As2 Br1 Ca4 I1 (R-3m, rhombohedral) / r2SCAN meta-GGA / elastic stiffness coefficient c13 18.29 GPa / elastic stiffness coefficient c33 53.12 GPa / elastic stiffness coefficient c44 18.21 GPa / Poisson's ratio from the Hill-averaged bulk and shear moduli 0.241 / polycrystalline longitudinal sound velocity 4.182 km s⁻¹ / transverse wave speed cT in a polycrystalline solid 2.442 km s⁻¹
As1 B2 Sb1 (Cm, monoclinic), Cm-type order, 56% pairs of dissimilar atoms / DFT (PBEsol) / cell volume per atom 15.6 A^3/atom
La8 O1 Pd2 S3 Se2 (C2/m, monoclinic) / optB88-vdW / DOS within ~0.4 eV of EF 0.646 states/eV per atom
orthorhombic CsPbBr3, -2.4% [010] uniaxial strain / HSE06 hybrid DFT / calculated minimum direct band gap 3.915 eV / median energy of optical excitations 6.953 eV
Br3 Cs3 Mo1 O3 (R3, rhombohedral) / r2SCAN meta-GGA / directional harmonic mean hole mass ⟨1/mh*⟩⁻¹ 1.547 m₀
SrCaPb2Te4 (Cmmm) / PET-OMat-S (machine-learned potential) / cell volume per atom 35.4 A^3/atom
Co4GeSi (P4/mmm) / PET-OMat-S (machine-learned potential) / formation energy -0.06 eV/atom
AuSi (P63/mmc) / r2SCAN meta-GGA / θD from elastic constants 179.9 K
Mn2 U1 (Imma, orthorhombic) / SevenNet-0 (machine-learned potential) / formation energy -0.10 eV/atom
Cu3 Fe1 Ta4 (P4/mmm, tetragonal) / r2SCAN meta-GGA / density ρ 13.78 g cm⁻³ / mean distance to the closest neighbouring atom 2.681 angstrom / unit-cell edge length a 2.826 angstrom / lattice constant c 14.64 angstrom / average Ta-site bond length (first coordination sphere) 2.809 angstrom
C4HN5 (P21/c, monoclinic), +1% [100] uniaxial strain / DD-RSH-CAM / calculated minimum direct band gap 7.068 eV
Ga1 Mn2 Ta1 (P4/mmm, tetragonal) / r2SCAN meta-GGA / unit-cell edge length a 4.057 angstrom / lattice constant c 3.371 angstrom / density ρ 10.79 g cm⁻³ / mean distance to the closest neighbouring atom 2.637 angstrom
BaCa2Sc4O9 (R-3m) / DFT (PBEsol) / wavenumber of the lowest-lying optical phonon at the Brillouin zone centre (negative if imaginary) -219.0 cm⁻¹ / ε∞ (isotropic average) 4.476 / isotropically averaged refractive index n(λ → ∞) 2.115 / extraordinary minus ordinary refractive index 0.075
S1 Se9 Zr5 (P3m1, trigonal), (0001) in-plane biaxial strain of -3%, no out-of-plane cell relaxation / PET-OMat-S+D3(BJ) (machine-learned potential) / total energy per atom referenced to zero strain 18.91 meV per atom / ⟨σ∥⟩ (tension positive) -4.427 GPa
Al4 As3 Ga4 N5 (P3m1, trigonal) / PET-OMat-S (machine-learned potential) / cell volume per atom 15.0 A^3/atom
As1 Ba1 Cu1 O1 Sr1 (P-1, triclinic) / SevenNet-0+D3(BJ) (machine-learned potential) / θD from elastic constants 235.9 K
delafossite CuScO2 (R-3m, rhombohedral) / mTASK (remark: doubtful) / directional harmonic mean hole mass ⟨1/mh*⟩⁻¹ 1.046 m₀
Nb4 W5 (I4/mmm, tetragonal), +3.6% [110] uniaxial strain / HSE03 / calculated VBM–CBM gap 0.00 eV
Cs4 Na2 P1 Sb1 (P-6m2, hexagonal) / N12 / elastic stiffness coefficient c11 12.03 GPa / elastic stiffness coefficient c12 19.03 GPa / elastic stiffness coefficient c13 7.16 GPa / elastic stiffness coefficient c33 5.50 GPa / elastic stiffness coefficient c44 8.12 GPa
Br2 O6 Sb4 Sr1 (I4/mmm, tetragonal), -0.75% biaxial strain parallel to (001) / SevenNet-l3i5+D3(BJ) (machine-learned potential) / total energy per atom referenced to zero strain 0.963 meV per atom / ⟨σ∥⟩ (tension positive) -1.180 GPa
Hg1 In2 Pt3 (P4/mmm, tetragonal) / r2SCAN meta-GGA / cell volume per atom 17.8 A^3/atom
Mg4 Sr1 Y3 (P4/mmm, tetragonal) / DFT (PBEsol) / cell volume per atom 28.3 A^3/atom
As1 Au1 Ca1 (P-6m2, hexagonal), -2.4% [1-100] uniaxial strain / DFT (PBEsol) / calculated VBM–CBM gap 0.00 eV
CoPd2NiSi4 (Pm) / MACE-MPA-0 (machine-learned potential) / cell volume per atom 13.3 A^3/atom
Mn1 Rh1 Te1 (F-43m, cubic) / SOGGA / formation energy -0.17 eV/atom
Cs1 In1 Se3 (Cc, monoclinic) / HSE06 hybrid DFT / formation energy -0.85 eV/atom
Ag7Ga2 (P-3m1) / DFT (PBEsol) / formation energy -0.01 eV/atom
Co6 Ge1 Ni1 (P-6m2, hexagonal) / vdW-DF2 / DOS within ~0.2 eV of EF 1.304 states/eV per atom / degree of spin polarisation around EF -71.89 % / maximum local spin moment 1.506 μ_B
Al1 In1 N5 Sc3 (R3m, rhombohedral), at 4 gigapascals / rev-vdW-DF2 / calculated minimum direct band gap 1.604 eV
UFe4C4 (I4/m) / HSE06 hybrid DFT / net spin moment 1.33 μB per atom
Al1 Au1 O4 Si1 (I-4, tetragonal) / DFT (PBEsol) / wavenumber of the lowest-lying optical phonon at the Brillouin zone centre (negative if imaginary) -59.45 cm⁻¹
Pd1 Te2 (Pa-3, cubic) / PET-MAD-S 1.6 (machine-learned potential) / isotropic shear modulus μ (Hill approximation) 15.60 GPa / isotropic Young's modulus in the Voigt–Reuss–Hill (VRH) scheme 43.40 GPa / elastic stiffness coefficient c11 83.67 GPa / elastic stiffness coefficient c12 57.61 GPa / elastic stiffness coefficient c44 17.60 GPa / Poisson's ratio from the Hill-averaged bulk and shear moduli 0.391